Crystal & Method & TS C···O distance (bond cleavage) [Å] & Transition-state imaginary-mode wavenumber with immobile slab atoms, sign dropped [cm-1] & net QTAIM charge on the adsorbate in the transition state [e] & Zero-point vibrational energy correction to the forward reaction barrier [eV] \\
\hline
reaction HCHO* → CH2* + O* on Si-terminated ZrSi2(021) (axes c < a < b) & rev-vdW-DF2 & 1.66 & 444 & -1.47 & -0.07 \\
splitting of CH3C(C)OH* into co-products CH3CC* and OH* on the (0001) face of ruthenium & rev-vdW-DF2 & 2.10 & 297 & -0.81 & -0.09 \\